Crystal & Symmetry & Theory & Remark & Energy of mixing from Al5P2AsSb2 and Al5N2AsSb2 in the Imm2 structure [meV/atom] \\
\hline
Al5PNAsSb2 & Cm & optB88-vdW & doubtful: it includes the strain energy of another functional's geometry & 36.07 \\